First-principles data

compound; symmetry; case; theory; remark; result
akimotoite (MgSiO3); R-3; Ru substituting for Si, 1 in 14; HSE; doubtful: it includes the strain energy of another functional's geometry; substitution energy 6.06 eV
TbRuGa3; Pm-3m, No. 221; neutral antisite Tb on the Ru sublattice, 30-atom cell; GGA-PBEsol; -; "mean outward shift of the defect site's first shell of neighbours 0.134 Å; largest shift of a host atom 0.141 Å"
Mg2Zn3S4Se; Cm, No. 8; -; HSE; -; energy of formation -1.18 eV per atom
MgZn3S2Se2; R3m; neutral Se-on-S antisite (next to 1 Mg and 3 Zn), 32-atom cell; OFR2; -; "computed widest gap near the Fermi level 1.717 eV; computed gap between filled and empty levels 1.717 eV"
NbW; P4/nmm, No. 129; neutral vacant Nb site, 32-atom cell; r²SCAN; -; "mean outward shift of the defect site's first shell of neighbours -0.029 Å; largest shift of a host atom 0.090 Å"
3R β-CuCNS; -; W substituting for Cu, 1 in 8; MS0; doubtful: it includes the strain energy of another functional's geometry; substitution energy 4.77 eV
MgAuZn2; I4/mmm, No. 139; Cd substituting for Zn, 1 in 16; r²SCAN; -; "lattice constant a 4.062 Å; lattice constant c 7.704 Å; mean distance from the doped site to its 12 nearest neighbours 2.875 Å; change in volume per atom 1.455 %"
InGaAl3Sb5 (010) surface; Imm2, No. 44; 8.8 Å film; LDA; -; electron affinity 4.16 eV